formula	symmetry	functional	remark	result
orthorhombic CFN	Imm2	rVV10	-	calculated min. direct gap 5.748 eV
hexagonal Zr₈Sc	P6/mmm	MACE-MPA-0 (machine-learned potential)	without LO-TO splitting	highest phonon wavenumber at q = 0 (without LO–TO splitting) 156 cm⁻¹